crystal, space group, method, formation energy [eV/atom]
SnSr2Te3, Imm2, r2SCAN+rVV10, -1.43
RbCsO, F-43m, r2SCAN meta-GGA, -1.06
CsCaCl3, Cmcm, DFT (PBE), -2.31
pyrochlore Ce2La2O7, -, r2SCAN meta-GGA, -3.69